Simulation summary

Formula; Symmetry; Case; Theory; Remark; Result
cluster of 5 W atoms on W(110); -; lowest total energy among the structures sampled, no cluster-surface reaction; r2SCAN+rVV10; this method missed its lab check; "energy gain per atom on clustering of isolated adatoms (positive if clustering is favourable) 0.43 eV; reaction energy for cluster(N) → cluster(N−1) + isolated adatom, all adsorbed 0.42 eV; energy per atom above the bulk-metal reference 1.02 eV; mean adsorption energy per atom relative to free atoms (positive = exothermic) 7.33 eV; reaction energy for dissociation into adsorbed fragments of 3 and 2 atoms 1.24 eV"
oxidation of the Si–C bond in low-k OSG (modeled as a Si(OH)₃-CH₃ cluster) by H₂O₂ in water; -; explicit solvation by 3 extra waters, 1 molar etchant, oxidation in more than one elementary step; ωB97M-V/SMD//B3LYP-D4; "this method missed its lab check; in ωB97M-V/SMD it lies below a neighboring minimum, so is no barrier from that side"; free energy of TS1 with respect to the isolated reactants at 25 °C (Si–O formation with 2 H transfers) 98.8 kJ mol⁻¹
reaction SiClN(CH3)2* → SiN(CH3)2* + Cl* on Si-terminated ZrSi2(021) (axes c < a < b); -; -; optB88-vdW//rev-vdW-DF2; not checked against measurements; reaction energy relative to isolated adsorbed species, without coadsorbate interactions -0.73 eV
[InBr(H₂O)₅]2+ cation in aqueous media; -; geometry: octahedral, multiplicity: 1; ωB97M-V/SMD//B3LYP-D4 with 12 explicit outer waters; -; summed IAO partial charge of the outer waters 0.76 e
clean Ru(0001); -; "reaction [C6H17N2Si]* + Ru(C6H6)(chd) → [C6H17N2Si]Ru(C6H6)* + chd (Ru(C6H6)(chd) = (benzene)(1,3-cyclohexadiene)ruthenium) at a full inhibitor layer of bis(dimethylamino)dimethylsilane (bound by SiMe2(NMe2)2 → SiC6H17N2* + ½ H2; 1.9 per nm²), 1.57 nm² of surface per supercell"; r2SCAN+rVV10; not checked against measurements; reaction energy including product desorption, relative to the separated reactants 2.36 eV
gas-phase reaction Hf(SiH3)(OMe)3 → Hf(SiH3)(OMe)2 + OMe; -; -; a collision-limit estimate on CCSD(T)//PBE0-D3(BJ); not checked against measurements; "log10 of the upper-bound first-order rate constant (s⁻¹) in the high-pressure limit at 200 °C -39.4; log10 of the upper-bound first-order rate constant (s⁻¹) in the high-pressure limit at 300 °C -29.1; log10 of the upper-bound first-order rate constant (s⁻¹) in the high-pressure limit at 400 °C -21.8"
single gas-phase pair of neutral N and Ti atoms; -; lowest-energy state found, zero impact parameter, as a function of c.m. collision energy; scalar-relativistic LDA; not checked against measurements; "minimum internuclear distance at a collision energy of 1000 eV 0.3435 Å; minimum internuclear distance at a collision energy of 3000 eV 0.2114 Å"
a shorted capacitor of wurtzite Al0.67Sc0.33N (0001) between B-ended ZrB2(0001) electrodes; -; 8 cation planes thick, ordered alloy with zigzag chains of the rarer cation, AlB2-type ZrB2 strained to fit the film, abrupt single-domain model; PBEsol in Quantum ESPRESSO on r2SCAN+rVV10 geometries; not checked against measurements; electric field across the film thickness (negative when opposing the polarisation) 5.9 MV/cm
Ca- and Nb-codoped o-ZrO₂ (Pca2₁), Ca at 3.12% and Nb at 6.25% of the cation sublattice; -; zero stress, one Zr₂₉Nb₂CaO₆₄ special quasirandom structure (SQS); r2SCAN+rVV10; not checked against measurements; "arithmetic mean of the Voigt and Reuss bulk moduli 203 GPa; Hill average of the shear modulus, μH 106 GPa"
elemental tantalum (Ta); Im3̄m, #229; free-standing (110) slab, 1.17 nm thick,, thickness: 5 atomic layers, top-side adsorbate: ordered O at 6.5 atoms/nm², temperature: 300 K, transport direction: [001]; r2SCAN; not checked against measurements; "ballistic conductance per unit width 20.4 G₀/nm; Sharvin conductance per unit area 1.35 ×10¹⁵ S/m²; Sharvin conductance per unit area relative to the bulk value 0.767; conductivity relative to bulk at the same constant relaxation time 0.589; ballistic conductance relative to the clean film along the same crystal direction 0.875"
gaseous Te(vinyl)Cl; -; name: chloro(vinyl)tellurium; binary-encounter-Bethe (BEB) theory on Hartree-Fock orbitals with an ωB97M-V threshold; not checked against measurements; "peak value of the total electron ionisation cross-section Q_ion 12.8 Å²; electron energy at the peak of the ionisation cross section 64 eV"
gold dialuminide (AuAl₂); Fm3̄m, #225; V_Au–C complex; r2SCAN+rVV10 on rescaled r2SCAN geometries; not checked against measurements; "log₁₀(N_vac/N_host) for a trapped C fraction of 0.5 at T = 100 °C -38.9; log₁₀(N_vac/N_host) for a trapped C fraction of 0.5 at T = 400 °C -22.3; log₁₀(N_vac/N_host) for a trapped C fraction of 0.5 at T = 800 °C -14.7"
the gas-phase dissociative electron attachment e⁻ + CoHCl2 → CoCl2 + H⁻; -; -; ωB97M-V//ωB97X-D3(BJ); not checked against measurements; thermochemical threshold Eth(0 K) 0.32 eV
H₂O₂ on amorphous HfO₂ with 6.7 OH/nm²; -; adsorbed without dissociation, 0.84/nm²; HSE06-D3//r2SCAN+rVV10; "not checked against measurements; one small patch, and a learned potential made the glass"; adsorption energy, negative when adsorption is favourable -1.18 eV
NiCp2 adsorbed on bare anatase TiO2(101); -; adsorbed without dissociation, 0.86/nm²; r2SCAN+rVV10; the gap nearly closes, so it's sensitive to the cell and method; "distortion energy of the surface on adsorption 0.11 eV; deformation energy of the adsorbate 0.04 eV; interaction energy between the deformed adsorbate and the deformed surface -0.90 eV; dispersion component of the adsorption energy from the nonlocal correlation functional -0.39 eV"
MgPd2; Pnma; r2SCAN structure, axes b < a < c; PBEsol; -; Sharvin conductance per unit area through the (111) plane 0.396 ×10¹⁵ S/m²
reaction AlHBr₂(g) + e⁻ → AlHBr⁺(g) + Br⁻(g) + e⁻; -; -; ωB97M-V//ωB97X-D3(BJ); not checked against measurements; thermochemical threshold Eth(0 K) 8.29 eV
gas-phase dissociative electron attachment e⁻ + SeH(tBu) → Se(tBu)⁻ + H; -; -; B2GP-PLYP-D3(BJ)//ωB97X-D3(BJ); not checked against measurements; thermochemical threshold Eth(0 K) 1.29 eV
amorphous InGaZnO_x (In/Ga/Zn molar ratio 1/4/1); -; "O atom (neighbours Ga at 1.84 Å (which has 4 O), Ga at 1.89 Å (3 O), Zn at 2.14 Å (4 O), Zn at 2.24 Å (5 O); 5.15 Å from the defect) at an O vacancy holding one H (charge 0; as H on metal; the missing O was bonded to 1 In and 3 Ga; nearest metals Ga at 1.8 Å, Ga at 2.0 Å, Ga at 2.4 Å, In at 2.5 Å and Ga at 3.3 Å)"; HSE06 on r2SCAN geometries; "a learned potential made the glass; this form is never the stable one in HSE06"; "s-orbital spin population in the atom's PAW sphere 0.005 electrons; atomic p spin population (PAW sphere) 0.049 electrons"
3C-carborundum; F4̄3m, #216; Co atom occupying a Si lattice site, energetically preferred configuration in each charge state; r2SCAN; not checked against measurements; one third of the trace of the isotropic elastic dipole tensor, Tr(P)/3, in the +1 charge state with the Fermi energy at the valence-band edge (positive if the defect expands the lattice) -0.4 eV
Au(OH)₂(H₂O)₂⁺ (aq); -; sq. planar, 2S + 1 = 1; B3LYP-D4/C-PCM with 12 explicit outer waters; -; "average gold–hydroxide bond distance 1.970 Å; average Au–Ow bond distance 2.048 Å; avg. no. of H-bonds donated to outer H₂O 6; mean number of hydrogen bonds donated to the solute by outer-shell water molecules 3.7"
one Ti atom on free-standing graphene with a divacancy rebuilt as three pentagons and three heptagons; -; where it lands; r2SCAN+rVV10; -; "q_Bader(Ti) 1.33 e; Hirshfeld moment on Ti 1.57 μB; total spin moment M_tot 2 μB; minimum Ti–C distance 2.22 Å"
O-O dimer formed by self-trapped holes (peroxide, defect charge +2) in an amorphous oxide with cation ratio In:Ga:Zn = 1:1:2; -; in the few-Å vicinity of a VBM O atom, initially threefold coordinated (Ga 1.84 Å, Zn 1.91 Å, Zn 1.97 Å); DD-PBE0; "a learned potential made the glass; not checked against measurements, and a related check on crystals missed; one site in one model"; "(2+/0) thermodynamic transition level below the conduction band edge 2.16 eV; (2+/0) thermodynamic transition level above the valence band edge 1.22 eV"
elemental silicon (Si); -; substitutional Nb, charge -1, spin 1, about Td symmetry, nucleus: Si with 3 Si at 2.34 Å and 1 Nb at 2.50 Å, 2.5 Å from the atom with the most spin, mean of 4 alike; PBEsol on HSE06 geometries; -; integrated spin magnetization in the atom's Voronoi volume 0.052 electrons